Within r2SCAN+rVV10 with HSE06 band edges, the ZnSnAs<sub>2</sub>(100)/InAs(100) interface, fit 3 (remark: not checked against measurements) is found to have a valence band offset ΔE<sub>v</sub> (positive if lower in the substrate) of 0.17 eV and a conduction band offset ΔE<sub>c</sub> (positive if lower in the substrate) of 0.52 eV. Within r2SCAN+rVV10 with HSE06 band edges, the tetragonal HfO<sub>2</sub>(100)/TiPtSn(110) interface is found to have a valence band offset ΔE<sub>v</sub> (positive if lower in the substrate) of -3.84 eV and a conduction band offset ΔE<sub>c</sub> (positive if lower in the substrate) of 1.26 eV. the ZrCl<sub>2</sub>(0001)/SrP(10-10) interface was studied in r2SCAN+rVV10 with HSE06 band edges, where its valence band offset ΔE<sub>v</sub> (positive if lower in the substrate) equals -0.12 eV and its conduction band offset ΔE<sub>c</sub> (positive if lower in the substrate) equals 0.11 eV. Within r2SCAN+rVV10 with HSE06 band edges, the InP(110)/CuBr(110) interface (remark: not checked against measurements) is found to have a valence band offset ΔE<sub>v</sub> (positive if lower in the substrate) of 0.22 eV and a conduction band offset ΔE<sub>c</sub> (positive if lower in the substrate) of -0.59 eV. Within r2SCAN+rVV10 with HSE06 band edges, Cmcm Ta3N5(110) on I41/amd ZrSiO4(110) is found to have a valence band offset ΔE<sub>v</sub> (positive if lower in the substrate) of 2.87 eV and a conduction band offset ΔE<sub>c</sub> (positive if lower in the substrate) of -1.38 eV. the PrAlO<sub>3</sub>(11-20)/rhombohedral GeTe(11-20) interface was studied in r2SCAN+rVV10 with HSE06 band edges (remark: 4f levels left out), where its valence band offset ΔE<sub>v</sub> (positive if lower in the substrate) equals -3.64 eV and its conduction band offset ΔE<sub>c</sub> (positive if lower in the substrate) equals 1.10 eV. P4/nmm AgLaOS(001) on P213 ZrOS(100) was studied in r2SCAN+rVV10 with HSE06 band edges, where its valence band offset ΔE<sub>v</sub> (positive if lower in the substrate) equals 0.63 eV and its conduction band offset ΔE<sub>c</sub> (positive if lower in the substrate) equals -0.45 eV. Within r2SCAN+rVV10 with HSE06 band edges, F-43m GaSb(110) on Fm-3m KI(110) is found to have a valence band offset ΔE<sub>v</sub> (positive if lower in the substrate) of 2.32 eV and a conduction band offset ΔE<sub>c</sub> (positive if lower in the substrate) of -1.78 eV.